Computed values

## LiAl in Fd-3m, on the lattice of LiIn
MACE-MPA-0 (machine-learned potential) results
remark: without LO-TO splitting
highest phonon wavenumber at q = 0 (without LO–TO splitting): 259 cm^-1

## CSi2O6 in C222
revPBE results
remark: doubtful
reciprocal of the direction-averaged inverse hole effective mass: 2.512 mₑ

## TaVF in Cm, (001) plane strained biaxially by +3%
PBEsol results
volume per atom: 14 Å³/atom

## LiScS2 in R-3m, (0001) plane strained biaxially by -2%
PBEsol results
strain perpendicular to the (0001) plane: 1.196 %